Calculations on cubic AlBa₂O₆Ta in #225 (started as C2/m) with RPBE yield a Voigt–Reuss–Hill shear modulus of 93.50 GPa, a Hill-averaged Young's modulus of 231.9 GPa, an elastic tensor component C11 of 228.1 GPa, an elastic tensor component C12 of 108.8 GPa and an elastic tensor component C44 of 126.4 GPa. Calculations on cubic LaPb₃ in #221 with MACE-MPA-0 (machine-learned potential) yield a Voigt–Reuss–Hill shear modulus of 19.54 GPa, a Hill-averaged Young's modulus of 51.85 GPa, an elastic tensor component C11 of 66.75 GPa, an elastic tensor component C12 of 41.49 GPa, an elastic tensor component C44 of 26.18 GPa and an isotropic Poisson ratio (VRH) of 0.327. Calculations on cubic GaTe₈W₄ in #216 with PET-MAD-S 1.6 (machine-learned potential) yield a Voigt–Reuss–Hill shear modulus of 42.63 GPa, a Hill-averaged Young's modulus of 107.8 GPa, an elastic tensor component C11 of 131.5 GPa, an elastic tensor component C12 of 48.79 GPa and an elastic tensor component C44 of 43.51 GPa. With rev-vdW-DF2, we obtain for rhombohedral Br₄PbSn in #166 a Voigt–Reuss–Hill shear modulus of 7.02 GPa, a Hill-averaged Young's modulus of 18.32 GPa, an elastic tensor component C11 of 29.25 GPa, an elastic tensor component C12 of 12.18 GPa and an elastic tensor component C13 of 11.11 GPa. With MACE-MPA-0+D3(BJ) (machine-learned potential), we obtain for rhombohedral HfLi₂O₆Te in #146 a Voigt–Reuss–Hill shear modulus of 90.76 GPa, a Hill-averaged Young's modulus of 220.2 GPa, an elastic tensor component C11 of 232.3 GPa, an elastic tensor component C12 of 43.43 GPa, an elastic tensor component C13 of 91.55 GPa and an elastic tensor component C33 of 240.4 GPa. Calculations on monoclinic AlN₄Sc₂Y in #3 with PET-OMAD-S+D3(BJ) (machine-learned potential) yield a Voigt–Reuss–Hill shear modulus of 128.2 GPa, a Hill-averaged Young's modulus of 312.3 GPa, a maximum zone-centre vibrational frequency of the computational cell of 684.9 cm^-1 and a total-energy difference E − E(ordered I4/mmm) of -8.836 meV/atom. With PET-OMat-S (machine-learned potential), we obtain for monoclinic AlAs₅In₄PSb in #8 a Voigt–Reuss–Hill shear modulus of 15.05 GPa, a Hill-averaged Young's modulus of 40.65 GPa, an isotropic Poisson ratio (VRH) of 0.350, an isotropic aggregate V_P of 3.663 km/s, a transverse elastic wave velocity in the polycrystal of 1.758 km/s and a Debye temperature from elastic constants of 192.0 K. With DFT-LDA, we obtain for orthorhombic AlGa₃P₃Sb in #38 a Voigt–Reuss–Hill shear modulus of 46.29 GPa, a Hill-averaged Young's modulus of 115.6 GPa, an isotropic Poisson ratio (VRH) of 0.248, a theoretical Vickers hardness (H_v, empirical model) of 6.990 GPa, an isotropic aggregate V_P of 5.662 km/s and a transverse elastic wave velocity in the polycrystal of 3.277 km/s. With PET-OMat-S (machine-learned potential), we obtain for trigonal AgCuPt in #156 a Voigt–Reuss–Hill shear modulus of 53.41 GPa, a Hill-averaged Young's modulus of 143.3 GPa, an elastic tensor component C11 of 254.4 GPa, an elastic tensor component C12 of 114.6 GPa, an elastic tensor component C13 of 97.05 GPa and an elastic tensor component C33 of 234.1 GPa. With MACE-MPA-0 (machine-learned potential), we obtain for tetragonal Al₂LaO₆Y in #123 a Voigt–Reuss–Hill shear modulus of 123.3 GPa, a Hill-averaged Young's modulus of 305.2 GPa, an elastic tensor component C11 of 333.6 GPa, an elastic tensor component C12 of 126.9 GPa, an elastic tensor component C13 of 122.0 GPa and an elastic tensor component C33 of 338.5 GPa. With MACE-MPA-0 (machine-learned potential), we obtain for trigonal CoCuNi in #156 a Voigt–Reuss–Hill shear modulus of 80.05 GPa, a Hill-averaged Young's modulus of 207.9 GPa, an elastic tensor component C11 of 303.8 GPa, an elastic tensor component C12 of 122.8 GPa, an elastic tensor component C13 of 90.77 GPa and an elastic tensor component C33 of 333.1 GPa. Calculations on cubic NiSnZr in #216 (on the lattice of ZrPtSn) with MACE-MPA-0+D3(BJ) (machine-learned potential) yield a Voigt–Reuss–Hill shear modulus of 55.02 GPa, a Hill-averaged Young's modulus of 131.0 GPa, an elastic tensor component C11 of 134.4 GPa, an elastic tensor component C12 of 38.55 GPa, an elastic tensor component C44 of 60.34 GPa and an isotropic Poisson ratio (VRH) of 0.190. Measurements on unstrained NiSnZr (half-Heusler, F-43m) find a shear modulus of 85 GPa (isotropic polycrystal, printed as c44, RUS), a Young's modulus of 214 GPa (polycrystal, RUS) and a Poisson's ratio of 0.249 (polycrystal, hot-pressed).